DFT results

According to r²SCAN+rVV10 and r²SCAN, HgCd₂Te₃ [Cc, no. 9] has a stiffness matrix element C44 of 11.6 GPa, a stiffness matrix element C55 of 11.7 GPa, a stiffness matrix element C66 of 15.5 GPa, a stiffness matrix element C15 of 5.5 GPa, a stiffness matrix element C25 of -5.5 GPa and a stiffness matrix element C35 of -0.1 GPa.
At the DFT-r2SCAN level, Bi2Cu2O2TeSe [P4mm] shows a stiffness matrix element C11 of 148 GPa, a stiffness matrix element C12 of 56.1 GPa, a stiffness matrix element C13 of 56.1 GPa, a stiffness matrix element C33 of 101 GPa, a stiffness matrix element C44 of 18.4 GPa and a stiffness matrix element C66 of 39.3 GPa.
According to r²SCAN+rVV10 and r²SCAN, Ga3AsTe2Se [Cm] has a stiffness matrix element C44 of 30.1 GPa, a stiffness matrix element C55 of 27.6 GPa, a stiffness matrix element C66 of 18.3 GPa, a stiffness matrix element C15 of -7.6 GPa, a stiffness matrix element C25 of 5.5 GPa and a stiffness matrix element C35 of -11.8 GPa.
At the DFT-r2SCAN level, Pb₃ZrTi₂O₉ [Cm, no. 8] shows a stiffness matrix element C44 of 69.4 GPa, a stiffness matrix element C55 of 24.0 GPa, a stiffness matrix element C66 of 45.0 GPa, a stiffness matrix element C15 of 29.5 GPa, a stiffness matrix element C25 of -10.8 GPa and a stiffness matrix element C35 of 37.5 GPa.
According to r²SCAN+U and HSE06, In₂V₂O₇ [Cm, no. 8] has a stiffness matrix element C11 of 266 GPa, a stiffness matrix element C12 of 122 GPa, a stiffness matrix element C13 of 110 GPa, a stiffness matrix element C22 of 183 GPa, a stiffness matrix element C23 of 117 GPa and a stiffness matrix element C33 of 203 GPa.
According to PBEsol+U, Ca₂CuRh₃O₈ [Cm, no. 8] has a stiffness matrix element C11 of 196 GPa, a stiffness matrix element C12 of 122 GPa, a stiffness matrix element C13 of 77.2 GPa, a stiffness matrix element C22 of 257 GPa, a stiffness matrix element C23 of 86.1 GPa and a stiffness matrix element C33 of 160 GPa.
According to DFT-r2SCAN, Ag₂BeSiSe₄ [I4̄, no. 82] has a stiffness matrix element C16 of 0.1 GPa.
According to DFT-r2SCAN, half-Heusler TiCoAs has a stiffness matrix element C11 of 306 GPa, a stiffness matrix element C12 of 113 GPa and a stiffness matrix element C44 of 103 GPa.
At the r²SCAN+rVV10 and r²SCAN level, SrGeSe₂ [Pmc2₁, no. 26] shows a stiffness matrix element C11 of 75.8 GPa, a stiffness matrix element C12 of 36.3 GPa, a stiffness matrix element C13 of 21.7 GPa, a stiffness matrix element C22 of 71.5 GPa, a stiffness matrix element C23 of 21.0 GPa and a stiffness matrix element C33 of 85.2 GPa.
At the DFT-r2SCAN level, Ba₅(BO₃)₃Br [C222₁, no. 20] shows a stiffness matrix element C11 of 123 GPa, a stiffness matrix element C12 of 42.9 GPa, a stiffness matrix element C13 of 51.2 GPa, a stiffness matrix element C22 of 89.3 GPa, a stiffness matrix element C23 of 51.0 GPa and a stiffness matrix element C33 of 90.5 GPa.
According to DFT-r2SCAN, sulvanite-type Cu₃TaS₄ [P4̄3m, no. 215] has a stiffness matrix element C11 of 97.6 GPa, a stiffness matrix element C12 of 14.8 GPa and a stiffness matrix element C44 of 19.9 GPa.
According to r²SCAN+rVV10 and r²SCAN, Cd₃TeS₂ [Fdd2, no. 43] has a stiffness matrix element C44 of 22.9 GPa, a stiffness matrix element C55 of 23.0 GPa and a stiffness matrix element C66 of 8.4 GPa.
At the DFT-r2SCAN level, Bi4Ti3O12 [Pc] shows a stiffness matrix element C11 of 129 GPa, a stiffness matrix element C12 of 76.4 GPa, a stiffness matrix element C13 of 48.2 GPa, a stiffness matrix element C22 of 205 GPa, a stiffness matrix element C23 of 15.6 GPa and a stiffness matrix element C33 of 154 GPa.
According to r²SCAN+rVV10 and r²SCAN, InAlTe₃ [Cc, no. 9] has a stiffness matrix element C11 of 52.2 GPa, a stiffness matrix element C12 of 16.6 GPa, a stiffness matrix element C13 of 9.9 GPa, a stiffness matrix element C22 of 44.0 GPa, a stiffness matrix element C23 of 13.3 GPa and a stiffness matrix element C33 of 63.0 GPa.
At the DFT-r2SCAN level, KBe₂(BO₃)F₂ [R32, no. 155] shows a stiffness matrix element C11 of 240 GPa, a stiffness matrix element C12 of 65.7 GPa, a stiffness matrix element C13 of 19.4 GPa, a stiffness matrix element C33 of 28.2 GPa, a stiffness matrix element C44 of 21.9 GPa and a stiffness matrix element C14 of 6.6 GPa.
At the r²SCAN+rVV10 and r²SCAN level, SbAsP₂ [Cm, no. 8] shows a stiffness matrix element C44 of 51.5 GPa, a stiffness matrix element C55 of 9.9 GPa, a stiffness matrix element C66 of 16.5 GPa, a stiffness matrix element C15 of -2.6 GPa, a stiffness matrix element C25 of -2.5 GPa and a stiffness matrix element C35 of 2.9 GPa.
At the DFT-r2SCAN level, CaY₂ZrO₆ [R3, no. 146] shows a stiffness matrix element C15 of 6.7 GPa.
According to DFT-r2SCAN, La₂Zr₂O₇ [Cmc2₁, no. 36] has a stiffness matrix element C44 of 18.2 GPa, a stiffness matrix element C55 of 87.1 GPa and a stiffness matrix element C66 of 72.8 GPa.
According to DFT-r2SCAN, ZnSnAsP [I212121] has a stiffness matrix element C44 of 51.6 GPa, a stiffness matrix element C55 of 51.0 GPa and a stiffness matrix element C66 of 51.9 GPa.
At the DFT-r2SCAN level, CuScAs₂O₇ [C2, no. 5] shows a stiffness matrix element C44 of 35.0 GPa, a stiffness matrix element C55 of 63.5 GPa, a stiffness matrix element C66 of 22.8 GPa, a stiffness matrix element C15 of -16.6 GPa, a stiffness matrix element C25 of 19.4 GPa and a stiffness matrix element C35 of 20.9 GPa.
When NaClO3 (P213) is measured, the C11 is 49.2 GPa (cubic, single crystal, 298 K), the C12 is 14.2 GPa (cubic, single crystal, 298 K) and the C44 is 11.8 GPa (cubic, single crystal). According to DFT-r2SCAN, cubic NaClO₃ has a stiffness matrix element C11 of 58.6 GPa, a stiffness matrix element C12 of 16.5 GPa and a stiffness matrix element C44 of 12.8 GPa.
According to DFT-r2SCAN, PtSnS [Pca2₁, no. 29] has a stiffness matrix element C11 of 238 GPa, a stiffness matrix element C12 of 71.1 GPa, a stiffness matrix element C13 of 68.3 GPa, a stiffness matrix element C22 of 249 GPa, a stiffness matrix element C23 of 67.2 GPa and a stiffness matrix element C33 of 239 GPa.
According to r²SCAN+U and HSE06, MgCo₂Mn₂O₈ [Imm2, no. 44] has a stiffness matrix element C44 of 92.2 GPa, a stiffness matrix element C55 of 83.9 GPa and a stiffness matrix element C66 of 54.3 GPa.
At the r²SCAN+U and HSE06 level, Ag₂NiVS₄ [P4̄2m, no. 111] shows a stiffness matrix element C11 of 56.0 GPa, a stiffness matrix element C12 of 14.1 GPa, a stiffness matrix element C13 of 13.9 GPa, a stiffness matrix element C33 of 75.8 GPa, a stiffness matrix element C44 of 9.2 GPa and a stiffness matrix element C66 of 6.2 GPa.